DFT results

VNa₂O₃ [Pnma]
functional: r²SCAN+U
B_0: 72 GPa

(103)-oriented ZnSrAsF surface [P4/nmm]
functional: r²SCAN+rVV10
surface energy σ: 0.87 J/m^2

TaGe [P2₁3]
functional: r2SCAN
shear modulus: 99 GPa
elastic modulus: 253 GPa

Ga₂MgTe₂S₂ [R3̄m]
functional: HSE06
computed smallest valence-to-conduction band separation at the same k-point: 2.69 eV
computed band gap including spin-orbit coupling: 1.92 eV